Calculated properties

crystal	experiment	functional	remark	result
I-4 zinc indium telluride (100)/F-43m zinc telluride (110) interface	-	r2SCAN+rVV10 with HSE06 band edges	-	VBO (ZnIn2Te4 relative to ZnTe) 0.0808 eV; CBO (ZnIn2Te4 relative to ZnTe) -0.507 eV
Fm-3m Xe(110) on C2/m SrBi2O4(100)	-	r2SCAN+rVV10 with HSE06 band edges	-	VBO (Xe relative to SrBi2O4) -2.60 eV; CBO (Xe relative to SrBi2O4) 0.832 eV
Im-3 iridium triarsenide (100)/Fm-3m sodium chloride (100) interface	-	r2SCAN+rVV10 with HSE06 band edges	-	VBO (IrAs3 relative to NaCl) 2.79 eV; CBO (IrAs3 relative to NaCl) -3.17 eV
R-3m NaTmS2(10-11) on Pnma BaSi2O5(100), fit 2	-	r2SCAN+rVV10 with HSE06 band edges	4f levels left out	VBO (NaTmS2 relative to BaSi2O5) 1.59 eV; CBO (NaTmS2 relative to BaSi2O5) -1.93 eV
R-3m cadmium cyanamide (01-12)/P6_322 barium aluminate (0001) interface	-	r2SCAN+rVV10 with HSE06 band edges	-	VBO (CdCN2 relative to BaAl2O4) 1.77 eV; CBO (CdCN2 relative to BaAl2O4) -0.268 eV
F-43m zinc sulfide (110)/F-43m gallium phosphide (110) interface	the interface of ZnS with GaP: valence band offset = 0.83 eV (GaP's edge is the higher)	r2SCAN+rVV10 with HSE06 band edges	-	VBO (ZnS relative to GaP) -1.09 eV; CBO (ZnS relative to GaP) 0.0994 eV
Fm-3m lead sulfide (110)/Pm-3m lanthanum aluminate (110) interface	-	r2SCAN+rVV10 with HSE06 band edges	-	VBO (PbS relative to LaAlO3) 2.19 eV; CBO (PbS relative to LaAlO3) -2.24 eV
P21/c BaO2H2(001) on Fd-3m Ge(111)	-	r2SCAN+rVV10 with HSE06 band edges	-	VBO (BaO2H2 relative to Ge) -2.68 eV; CBO (BaO2H2 relative to Ge) 3.12 eV
Pnma Cs2S(100) on P63mc GaN(11-20)	-	r2SCAN+rVV10 with HSE06 band edges	-	VBO (Cs2S relative to GaN) 0.559 eV; CBO (Cs2S relative to GaN) 0.577 eV
P-3m1 CaZn2P2(10-11) on R-3m KHoS2(10-11), fit 2	-	r2SCAN+rVV10 with HSE06 band edges	4f levels left out	VBO (CaZn2P2 relative to KHoS2) 1.58 eV; CBO (CaZn2P2 relative to KHoS2) -0.108 eV
I4/mmm Ba4Sb2O(001) on F-43m InP(100)	-	r2SCAN+rVV10 with HSE06 band edges	-	VBO (Ba4Sb2O relative to InP) 0.713 eV; CBO (Ba4Sb2O relative to InP) 0.287 eV
P3_121 gallium phosphate (0001)/R-3 ZnPdF6(0001) interface	-	r2SCAN+rVV10 with HSE06 band edges	-	VBO (GaPO4 relative to ZnPdF6) 1.86 eV; CBO (GaPO4 relative to ZnPdF6) 4.67 eV
P6_3/mmc lithium niobite (0001)/R-3m LiRhO2(0001) interface	-	r2SCAN+rVV10 with HSE06 band edges	-	VBO (LiNbO2 relative to LiRhO2) 1.68 eV; CBO (LiNbO2 relative to LiRhO2) 0.655 eV
Fm-3m cobalt(II) oxide (100)/P6_3/mmc MgMoN2(10-12) interface	-	r2SCAN+rVV10 with HSE06 band edges	-	VBO (CoO relative to MgMoN2) -1.57 eV; CBO (CoO relative to MgMoN2) 0.760 eV
P-3m1 magnesium chloride (0001)/P6/mmm lithium nitride (10-10) interface	-	r2SCAN+rVV10 with HSE06 band edges	-	VBO (MgCl2 relative to Li3N) -5.96 eV; CBO (MgCl2 relative to Li3N) -0.961 eV
P4/nmm LaOBr(001) on Ia-3 Dy2O3(110)	-	r2SCAN+rVV10 with HSE06 band edges	4f levels left out	VBO (LaOBr relative to Dy2O3) -1.84 eV; CBO (LaOBr relative to Dy2O3) -2.31 eV
P4/nmm calcium hydride iodide (001)/Pm-3m barium stannate (100) interface, lattice match 3	-	r2SCAN+rVV10 with HSE06 band edges	-	VBO (CaHI relative to BaSnO3) 0.0105 eV; CBO (CaHI relative to BaSnO3) 1.34 eV
I4_1/a hafnium germanate (001)/R-3m magnesium cyanamide (01-12) interface	-	r2SCAN+rVV10 with HSE06 band edges	-	VBO (HfGeO4 relative to MgCN2) -2.13 eV; CBO (HfGeO4 relative to MgCN2) -0.913 eV
Fm-3m SrF2(111) on R-3m RbSmO2(0001)	-	r2SCAN+rVV10 with HSE06 band edges	4f levels left out	VBO (SrF2 relative to RbSmO2) -6.91 eV; CBO (SrF2 relative to RbSmO2) -2.72 eV
Pnma La2TiO5(100)/P4/nmm bismuth oxybromide (001) interface	-	r2SCAN+rVV10 with HSE06 band edges	-	VBO (La2TiO5 relative to BiOBr) -0.113 eV; CBO (La2TiO5 relative to BiOBr) 2.19 eV
Fm-3m lead sulfide (110)/Fd-3m lanthanum hafnate (110) interface	-	r2SCAN+rVV10 with HSE06 band edges	-	VBO (PbS relative to La2Hf2O7) 2.35 eV; CBO (PbS relative to La2Hf2O7) -3.11 eV
P-3m1 MgBr2(0001) on R3m GeTe(11-20)	-	r2SCAN+rVV10 with HSE06 band edges	-	VBO (MgBr2 relative to GeTe) -3.29 eV; CBO (MgBr2 relative to GeTe) 1.47 eV
P42/mnm TiO2(100) on R-3c AlF3(01-12)	-	r2SCAN+rVV10 with HSE06 band edges	-	VBO (TiO2 relative to AlF3) 2.63 eV; CBO (TiO2 relative to AlF3) -4.74 eV
Pbcn magnesium niobate (010)/R-3c alumina(01-12) interface	-	r2SCAN+rVV10 with HSE06 band edges	-	VBO (MgNb2O6 relative to Al2O3) -0.655 eV; CBO (MgNb2O6 relative to Al2O3) -3.67 eV
R-3m CaCN2(01-12) on P63/mmc InSe(0001)	-	r2SCAN+rVV10 with HSE06 band edges	-	VBO (CaCN2 relative to InSe) 0.00972 eV; CBO (CaCN2 relative to InSe) 3.74 eV
P-3m1 Rb2PtC2(10-10)/P-3m1 zirconium disulfide (0001) interface	-	r2SCAN+rVV10 with HSE06 band edges	-	VBO (Rb2PtC2 relative to ZrS2) 1.43 eV; CBO (Rb2PtC2 relative to ZrS2) 1.25 eV
P31c silicon nitride (10-10)/P6_3mc gallium nitride (11-20) interface	the interface of GaN with Si3N4: valence band offset = 0.6 eV (Si3N4's edge is the higher, MBE film, in situ XPS); the interface of GaN with Si3N4 (amorphous): conduction band offset = 2.3 eV (Si3N4's edge is the higher, approximate, nominal SiN, LPCVD film)	r2SCAN+rVV10 with HSE06 band edges	-	VBO (Si3N4 relative to GaN) 0.389 eV; CBO (Si3N4 relative to GaN) 3.33 eV
P2_1 ditellurium pentoxide (100)/P-3m1 magnesium antimonide (0001) interface, lattice match 2	-	r2SCAN+rVV10 with HSE06 band edges	-	VBO (Te2O5 relative to Mg3Sb2) -3.16 eV; CBO (Te2O5 relative to Mg3Sb2) -0.344 eV
Pna2_1 zinc silicon nitride (010)/Fm-3m rubidium chloride (100) interface	-	r2SCAN+rVV10 with HSE06 band edges	-	VBO (ZnSiN2 relative to RbCl) 1.17 eV; CBO (ZnSiN2 relative to RbCl) -0.241 eV
R-3m thorium(IV) nitride (0001)/F-43m cadmium telluride (110) interface	-	r2SCAN+rVV10 with HSE06 band edges	-	VBO (Th3N4 relative to CdTe) 0.454 eV; CBO (Th3N4 relative to CdTe) 1.40 eV
Ia-3 Pr2O3(110) on Pnma GdScO3(001), fit 2	-	r2SCAN+rVV10 with HSE06 band edges	4f levels left out	VBO (Pr2O3 relative to GdScO3) -0.00328 eV; CBO (Pr2O3 relative to GdScO3) -1.24 eV
Pnnm ruthenium diarsenide (001)/R3m molybdenum disulfide (0001) interface	-	r2SCAN+rVV10 with HSE06 band edges	-	VBO (RuAs2 relative to MoS2) 0.0271 eV; CBO (RuAs2 relative to MoS2) -0.386 eV